Crystal  Space group  Method  Remark  Formation energy [eV/atom]
LaTe3  Cmcm  PBE+D4  doubtful: it includes the strain energy of another functional's geometry  -1.11